| formula | symmetry | method | result |
|---|---|---|---|
| ZnNbF6 | C2/m, No. 12 | DFT (r2SCAN) | valence-band hole effective mass at an angle of 7° to the reciprocal axis a* 14 m0; hole effective mass along the b axis 19 m0; effective mass of holes at 7° to the c-axis 30 m0 |
| CrV2O4 | I4_1/a, No. 88 | r²SCAN+U | ab-plane hole mass 3.6 m0; hole effective mass along the c axis 7.0 m0 |
| C14H14ClN3O2 | P2_1, No. 4 | r²SCAN+rVV10 | hole effective mass along the b axis 8.7 m0 |
| CaMg14CoO16 | Pmmm, No. 47 | r²SCAN+U | hole effective mass along the b axis 17 m0; a-axis hole effective mass 17 m0 |